Task: estimate the DFT-r2SCAN result for GaAl$_2$N$_2$As (#156).
Answer: theoretical band gap E$_g$ 0.00 eV

Q: What does DFT-r2SCAN give for FeBaO$_3$ (#221) (+1.5% shear strain between [001] and [110])?
A: The average DOS within approximately ±0.2 eV of the Fermi level is 0.120 states/eV per atom, the spin polarisation in the vicinity of the Fermi level is 80.98 %, the largest on-site spin moment is 3.288 Bohr magnetons, the strain energy E$_s$ is 1.058 meV per atom and the shear stress component is 1.854 GPa.